r2SCAN predicts that a Cl-on-O substitution in t-zirconia has a shortest Cl–Zr separation, defect charge -1 of 2.39 angstrom and a distance of the Cl atom from the lattice site, charge -1 of 0.33 angstrom.